## monoclinic Sn$_{7}$RuW$_{8}$O$_{32}$ in C2, #5
r²SCAN results
volume per atom: 13.7 Å3/atom